Computed values

We ran hybrid DFT (HSE06) on InAlGa2O6 (R3) (remark: doubtful: it includes the strain energy of another functional's geometry) and found that its enthalpy of mixing ΔH_mix from the R3 end members InAl3O6 and InGa3O6 is 1.975 meV/atom.

When GaAl2InO6 (R3) is calculated with SCAN (remark: doubtful: it includes the strain energy of another functional's geometry), the enthalpy of mixing ΔH_mix from the R3 end members InAl3O6 and InGa3O6 is 12.71 meV/atom.